{"compound": "Y6Ge2SbSe3", "space_group": "P-1, no. 2", "system": "neutral point defect Sb_{Se} (site 1 of 2), 36-atom cell", "method": "HISS", "density of states within about 0.4 eV of the Fermi level [states/eV per atom]": 0.130}